DFT results

r2SCAN+rVV10 predicts that ordered ZnIn$_{0.5}$Al$_{1.5}$Se$_4$ [P1] has a theoretical density of 4.62 g/cm³, a formation energy with respect to competing phases of 9 meV/atom and a cohesive energy per atom of 3.68 eV atom⁻¹.
r2SCAN+rVV10 gives OsSbS [Fdd2] a theoretical density of 10.27 g/cm³, a formation energy with respect to competing phases of 30 meV/atom and a cohesive energy per atom of 5.14 eV atom⁻¹. Experimentally, OsSbS (arsenopyrite type, P21/c) has a density of 10.35 g/cm³ (298 K, X-ray density).
DFT (PBEsol) gives BaHf$_2$N$_3$ [P$\bar{3}$m1] a theoretical density of 10.71 g/cm³, a formation energy with respect to competing phases of 10 meV/atom and a DOS at E$_F$ of 0.20 per eV per atom.
r2SCAN+rVV10 predicts that Al$_7$Sb$_2$Te$_8$ [C2] has a theoretical density of 4.37 g/cm³, a formation energy with respect to competing phases of 24 meV/atom and a cohesive energy per atom of 3.47 eV atom⁻¹.
r2SCAN+rVV10 gives ordered Mg$_{0.2}$Hg$_{0.4}$Cd$_{0.4}$Se [I$\bar{4}$m2] a theoretical density of 6.17 g/cm³, a formation energy with respect to competing phases of 19 meV/atom and a cohesive energy per atom of 2.61 eV atom⁻¹.
DFT (r2SCAN) gives V2Mo2O11 [Cc] a theoretical density of 3.96 g/cm³, a formation energy with respect to competing phases of 22 meV/atom and a cohesive energy per atom of 5.70 eV atom⁻¹.
r2SCAN+rVV10 predicts that LiZnGaSi3S3 [C2/m] has a theoretical density of 2.99 g/cm³, a formation energy with respect to competing phases of 38 meV/atom and a cohesive energy per atom of 4.04 eV atom⁻¹.
r2SCAN+rVV10 gives GeS [P2$_1$/m] a theoretical density of 4.17 g/cm³, a formation energy with respect to competing phases of 36 meV/atom and a cohesive energy per atom of 3.83 eV atom⁻¹. When GeS (Pnma) is measured, the cohesive energy is 715 kJ/mol (heats of formation). When GeS (amorphous) is measured, the density is 3.31 g/cm³.
DFT (r2SCAN) gives CuSi2P3 [Cc] a theoretical density of 3.30 g/cm³, a formation energy with respect to competing phases of -99 meV/atom and a cohesive energy per atom of 4.18 eV atom⁻¹.
DFT (PBEsol) predicts that LaWSbO$_6$ [P2$_1$/c] has a theoretical density of 6.90 g/cm³ and a formation energy with respect to competing phases of 73 meV/atom.
vdW-DF-cx predicts that Bi$_3$SbTeSe$_3$S$_4$ [Cm] has a theoretical density of 6.50 g/cm³ and a formation energy with respect to competing phases of 52 meV/atom.
r2SCAN+rVV10 gives SrTh$_{13}$RuS$_{13}$ [Cmcm] a theoretical density of 9.19 g/cm³, a formation energy with respect to competing phases of 18 meV/atom, a cohesive energy per atom of 6.66 eV atom⁻¹ and a DOS at E$_F$ of 0.59 per eV per atom.
r2SCAN+rVV10 predicts that As$_4$SeS$_2$ [Pnma] has a theoretical density of 3.91 g/cm³, a formation energy with respect to competing phases of 20 meV/atom and a cohesive energy per atom of 3.12 eV atom⁻¹.
r2SCAN+rVV10 predicts that NiAs-type VTe [P63/mmc] has a theoretical density of 6.58 g/cm³, a formation energy with respect to competing phases of -61 meV/atom and a cohesive energy per atom of 4.35 eV atom⁻¹.
DFT (PBEsol) gives K$_3$Pt$_3$Si$_2$Bi [P$\bar{6}$2m] a theoretical density of 8.28 g/cm³ and a DOS at E$_F$ of 0.44 per eV per atom.
DFT (r2SCAN) predicts that Ca$_7$Ag$_{24}$AuF$_{48}$ [Cmm2] has a theoretical density of 5.20 g/cm³, a formation energy with respect to competing phases of 76 meV/atom and a cohesive energy per atom of 3.57 eV atom⁻¹.
DFT (r2SCAN) predicts that CaSc8SiS10 [P1] has a theoretical density of 3.05 g/cm³, a formation energy with respect to competing phases of 59 meV/atom and a cohesive energy per atom of 5.48 eV atom⁻¹.
DFT (r2SCAN) gives KAg$_3$Hg$_2$Ge$_2$S$_8$ [P$\bar{4}$] a theoretical density of 5.00 g/cm³ and a cohesive energy per atom of 3.02 eV atom⁻¹.
r2SCAN+rVV10 gives Ti$_3$Al$_2$N$_2$ [R$\bar{3}$m] a theoretical density of 4.31 g/cm³, a cohesive energy per atom of 5.84 eV atom⁻¹ and a DOS at E$_F$ of 0.535 per eV per atom.
DFT (r2SCAN) predicts that Ta$_3$B$_2$C$_2$ [P6$_3$/mmc] has a theoretical density of 13.63 g/cm³, a formation energy with respect to competing phases of 34 meV/atom, a cohesive energy per atom of 8.04 eV atom⁻¹ and a DOS at E$_F$ of 0.42 per eV per atom.
r2SCAN+rVV10 predicts that Ca$_8$Cd$_2$As$_2$S$_7$ [R$\bar{3}$m] has a theoretical density of 3.46 g/cm³, a formation energy with respect to competing phases of 32 meV/atom and a cohesive energy per atom of 4.52 eV atom⁻¹.
DFT (r2SCAN) gives Cr$_3$C$_{14}$Te$_6$ [P$\bar{3}$] a theoretical density of 4.45 g/cm³, a formation energy with respect to competing phases of 24 meV/atom, a cohesive energy per atom of 5.81 eV atom⁻¹ and a DOS at E$_F$ of 0.17 per eV per atom.
r2SCAN+D4 predicts that SiSbH [P$\bar{3}$m1] has a theoretical density of 3.62 g/cm³ and a formation energy with respect to competing phases of 145 meV/atom.
DFT (r2SCAN) predicts that Sr$_3$LaH$_9$ [P3m1] has a theoretical density of 3.49 g/cm³ and a cohesive energy per atom of 2.99 eV atom⁻¹.
r2SCAN+rVV10 gives In$_2$Nb$_3$HS$_6$ [P$\bar{3}$c1] a theoretical density of 4.77 g/cm³, a formation energy with respect to competing phases of 29 meV/atom, a cohesive energy per atom of 4.88 eV atom⁻¹ and a DOS at E$_F$ of 0.08 per eV per atom.
DFT (r2SCAN) predicts that Li$_2$TiN$_2$ [Pmma] has a theoretical density of 2.81 g/cm³, a formation energy with respect to competing phases of -10 meV/atom and a cohesive energy per atom of 4.73 eV atom⁻¹.
DFT (r2SCAN) predicts that Zn8Ge3SiO16 [P2] has a theoretical density of 5.96 g/cm³, a formation energy with respect to competing phases of 24 meV/atom and a cohesive energy per atom of 4.48 eV atom⁻¹.
DFT (r2SCAN) predicts that Sc$_4$TeS$_2$ [Cmcm] has a theoretical density of 4.32 g/cm³, a formation energy with respect to competing phases of 26 meV/atom, a cohesive energy per atom of 5.06 eV atom⁻¹ and a DOS at E$_F$ of 0.60 per eV per atom.
DFT (r2SCAN) predicts that La6MoO12 [R-3] has a theoretical density of 6.13 g/cm³, a formation energy with respect to competing phases of 6 meV/atom and a cohesive energy per atom of 6.76 eV atom⁻¹.
DFT (r2SCAN) gives Fe$_5$Ga$_2$Al [I4/mmm] a theoretical density of 7.35 g/cm³, a formation energy with respect to competing phases of 91 meV/atom, a cohesive energy per atom of 4.15 eV atom⁻¹ and a DOS at E$_F$ of 0.56 per eV per atom.
DFT (r2SCAN) gives Zn$_2$Sn$_5$Te$_8$ [R$\bar{3}$m] a theoretical density of 6.06 g/cm³, a formation energy with respect to competing phases of 48 meV/atom, a cohesive energy per atom of 2.78 eV atom⁻¹ and a DOS at E$_F$ of 0.43 per eV per atom.
DFT (r2SCAN) predicts that ScMnP [P-62m] has a theoretical density of 4.71 g/cm³, a formation energy with respect to competing phases of 24 meV/atom, a cohesive energy per atom of 4.65 eV atom⁻¹ and a DOS at E$_F$ of 0.32 per eV per atom.